Computed values

Br$_9$K$_3$Ti$_2$ (P2$_1$) by r2SCAN+U+rVV10 shifted to the HSE06 gap → refractive index at 589 nm (at 17° from c) 1.93, refractive index at 589 nm (at 13° from a) 1.94, refractive index at 589 nm (along b) 1.97
CaMn$_2$O$_6$Y (Pmn2$_1$) by HSE06 → calculated gap of one spin 4.65 eV